First-principles data

1. Cr-Zn-Al compound CrZnAl2 [I-4m2]: HISS (remark: doubtful: a missing or small moment may come from starting with too little spin, or none; without LO-TO splitting) highest phonon wavenumber at q = 0 (without LO–TO splitting) 367 cm^-1
2. NiHf [P21/m]: BEEF-vdW (remark: without LO-TO splitting) highest phonon wavenumber at q = 0 (without LO–TO splitting) 219 cm^-1